Calculated properties

Within PET-OMat-S (machine-learned potential), the SrAg<sub>2</sub>GeSi(100) surface in I4mm, #107 (film thickness 6.6 Å) is found to have a γ<sub>surf</sub> of 0.80 J/m².
Within PET-MAD-S 1.6 (machine-learned potential), the (100) surface of GaAl4PAs4 in Imm2 (6.0 Å film) is found to have a γ<sub>surf</sub> of 0.89 J/m².
The (110) surface of Ga2GeTe in I-42d (8.4 Å film) was studied in r2SCAN meta-GGA, where its γ<sub>surf</sub> equals 0.60 J/m².
the SrAu<sub>5</sub>Ga(100) surface in I-4m2, #119 (film thickness 7.1 Å) was studied in PET-OMat-S (machine-learned potential), where its γ<sub>surf</sub> equals 0.65 J/m².
the Pb<sub>4</sub>SnSe<sub>5</sub>(100) surface in Immm, #71 (film thickness 4.3 Å) was studied in r2SCAN meta-GGA, where its γ<sub>surf</sub> equals 0.21 J/m².
Within AM05, the La<sub>6</sub>GaSn<sub>2</sub>(10-10) surface in P-62m, #189 (film thickness 21.2 Å) (remark: doubtful: it includes the strain energy of another functional's geometry) is found to have a γ<sub>surf</sub> of 0.98 J/m².
the VWPd<sub>4</sub>(110) surface in P4/mmm, #123 (film thickness 7.7 Å) was studied in GGA-PBEsol, where its γ<sub>surf</sub> equals 2.40 J/m².
the CrCoPt<sub>2</sub>(100) surface in I4/mmm, #139 (film thickness 5.6 Å) was studied in DFT-LDA (remark: not the ground state; doubtful: it includes the strain energy of another functional's geometry), where its γ<sub>surf</sub> equals 3.08 J/m².
the Heusler ScPt<sub>2</sub>In(110) surface (film thickness 9.2 Å) was studied in r2SCAN+SOC (remark: doubtful: it includes the strain energy of another functional's geometry), where its γ<sub>surf</sub> equals 1.14 J/m².
the OsSbTe(100) surface in P2<sub>1</sub>/c, #14 (film thickness 12.1 Å) was studied in r2SCAN+SOC (remark: doubtful: it includes the strain energy of another functional's geometry), where its γ<sub>surf</sub> equals 1.09 J/m².
Within MS1, the Ti<sub>2</sub>Pd<sub>2</sub>InBi(110) surface in I-42d, #122 (film thickness 6.6 Å) (remark: doubtful: it includes the strain energy of another functional's geometry) is found to have a γ<sub>surf</sub> of 1.54 J/m².
Within DFT-LDA, the MgNi<sub>2</sub>Sb(110) surface in Fm-3m, #225 (film thickness 6.5 Å) (remark: doubtful: it includes the strain energy of another functional's geometry) is found to have a γ<sub>surf</sub> of 1.10 J/m².
The (11-20) surface of Zr2TaSiC4 in P3m1 (8.5 Å film) was studied in HSE06 hybrid DFT (remark: doubtful: it includes the strain energy of another functional's geometry), where its γ<sub>surf</sub> equals 1.52 J/m².
The (010) surface of La6GeTe5 in C2/m (20.2 Å film) was studied in vdW-DF (remark: doubtful: it includes the strain energy of another functional's geometry), where its γ<sub>surf</sub> equals 0.67 J/m².
The (010) surface of Cd2ZnWO6 in P21/c (5.5 Å film) was studied in PET-MAD-S 1.6+D3(BJ) (machine-learned potential), where its γ<sub>surf</sub> equals 1.00 J/m².
the FePt<sub>2</sub>Ni(100) surface in I-4m2, #119 (film thickness 9.3 Å) was studied in EAM (force field), where its γ<sub>surf</sub> equals 2.55 J/m².
The (010) surface of AgZnInSe3 in Cm (8.3 Å film) was studied in GGA-PBEsol, where its γ<sub>surf</sub> equals 0.32 J/m².
The (100) surface of TiV3 in P4/nmm (7.5 Å film) was studied in SevenNet-l3i5 (machine-learned potential), where its γ<sub>surf</sub> equals 2.13 J/m².
Within SevenNet-l3i5 (machine-learned potential), the Zr<sub>2</sub>O(11-20) surface in P-3m1, #164 (film thickness 4.9 Å) is found to have a γ<sub>surf</sub> of 0.94 J/m².
the HfTi<sub>2</sub>Al<sub>4</sub>(101) surface in I4/mmm, #139 (film thickness 12.4 Å) was studied in GGA-PBEsol, where its γ<sub>surf</sub> equals 1.90 J/m².
the Ba<sub>2</sub>Mg<sub>6</sub>In(100) surface in C2/m, #12 (film thickness 21.2 Å) was studied in optB88-vdW (remark: doubtful: it includes the strain energy of another functional's geometry), where its γ<sub>surf</sub> equals 0.53 J/m².
The (010) surface of Ge2Bi2Se5 in Cm (11.5 Å film) was studied in r2SCAN meta-GGA, where its γ<sub>surf</sub> equals 0.12 J/m².
the MgScPt(10-10) surface in P-62m, #189 (film thickness 18.4 Å) was studied in N12 (remark: doubtful: it includes the strain energy of another functional's geometry), where its γ<sub>surf</sub> equals 1.36 J/m².
The (101) surface of HfGeO4 in I41/a (4.4 Å film) was studied in GGA-PBEsol, where its γ<sub>surf</sub> equals 1.22 J/m².
the GaTaO<sub>4</sub>(110) surface in Pnc2, #30 (film thickness 8.5 Å) was studied in DFT-LDA (remark: doubtful: it includes the strain energy of another functional's geometry), where its γ<sub>surf</sub> equals 1.79 J/m².
Within HSE06 hybrid DFT, the MgTe(010) surface in Pmmn, #59 (film thickness 7.0 Å) is found to have a γ<sub>surf</sub> of 0.27 J/m².
The (010) surface of Pb3TeO4I2 in Amm2 (8.6 Å film) was studied in HISS+SOC (remark: doubtful: it includes the strain energy of another functional's geometry), where its γ<sub>surf</sub> equals 0.41 J/m².
the PdPb<sub>2</sub>(100) surface in I4/mcm, #140 (film thickness 6.9 Å) was studied in HSE06 hybrid DFT (remark: doubtful: it includes the strain energy of another functional's geometry), where its γ<sub>surf</sub> equals 0.46 J/m².
Within r2SCAN+D4+SOC, the La<sub>3</sub>Cu<sub>2</sub>Zn(110) surface in P4/mmm, #123 (film thickness 5.1 Å) (remark: doubtful: it includes the strain energy of another functional's geometry) is found to have a γ<sub>surf</sub> of 0.93 J/m².
Within MACE-MPA-0+D3(BJ) (machine-learned potential), the (11-20) surface of Cd4HgSe5 in R3m (8.6 Å film) is found to have a γ<sub>surf</sub> of 0.40 J/m².
the SrCu(11-20) surface in R-3m, #166 (film thickness 8.5 Å) was studied in GGA-PBEsol, where its γ<sub>surf</sub> equals 0.69 J/m².
the FeCoHfSi<sub>2</sub>(100) surface in I-4m2, #119 (film thickness 3.8 Å) was studied in PET-OMat-S (machine-learned potential), where its γ<sub>surf</sub> equals 2.18 J/m².